First-principles data

HSE06 run on In3Ga5P7As (Pmm2), point defect Pb_Ga (site 4 of 5), 1 in 10 finished: calculated largest energy gap near the Fermi level = 0.751 eV, calculated energy separation between the highest filled and lowest empty states = 0.000 eV
HSE06 run on (1 0 1) K2MnCl4Br2 surface (I4/mmm), 17.0 Å film finished: electron affinity (EA) = 5.73 eV
r2SCAN run on ZrAuGa2 (P4/mmm), neutral point defect V_Ga, 32-atom cell, from the pure elements finished: energy of formation = 1.47 eV
PBEsol run on CoNiCu3 (R3m) finished: density of states within about 0.2 eV of the Fermi energy = 0.797 states/eV per atom, electron spin polarization in an energy window around EF = -40.09 %, maximum local spin moment = 1.563 μ_B
MACE-MPA-0 (machine-learned potential) run on MgPdO3 (R-3) finished: C44 = 62.37 GPa, highest Gamma-point phonon wavenumber of the calculated cell = 579.3 cm⁻¹, Poisson's ratio (Hill) = 0.318, aggregate compressional wave velocity VP = 6.465 km/s, polycrystalline shear wave velocity = 3.343 km/s, Debye temperature derived from elastic moduli = 501.8 K
PBEsol run on V4O3F5 (Imm2), point defect Ti_V (next to 3 F and 3 O), 1 in 12 finished: total spin moment per cell = 26 μ_B, maximum local spin moment = 1.976 μ_B
PBEsol+DMFT run on Sc2Co3Pt (P63/mmc), neutral point defect Co_Pt, 36-atom cell finished: largest persistent d-electron local moment in the paramagnet = 0.370 μ_B, highest instantaneous on-site magnetic moment of the d electrons = 1.493 μ_B
r2SCAN run on NiIn2Te4 (C2) finished: density of states within about 0.4 eV of the Fermi energy = 0.750 states/eV per atom
r2SCAN run on SrAg6As2 (P4/mmm), point defect Cu_Ag (site 1 of 3), 1 in 24 finished: a-axis length = 4.283 Å, c lattice constant = 9.773 Å, average of the 12 shortest interatomic distances from the doping site = 2.870 Å, volume change per atom = -0.696 %
HSE06 run on MgY2Zn4 (C2/m) finished: Debye temperature derived from elastic moduli = 322.4 K
SevenNet-0 (machine-learned potential) run on (1 1 0) WFe2Al surface (P4/mmm), 12.1 Å film finished: surface energy per unit area = 2.16 J m-2
r2SCAN run on Mg2PbCu2In2 (C2/m) (remark: doubtful: it includes the strain energy of another functional's geometry) finished: energy of mixing ΔE_mix (reference states: Mg3Cu2In2 and Pb3Cu2In2, both in space group Cmmm) = -17.19 meV/atom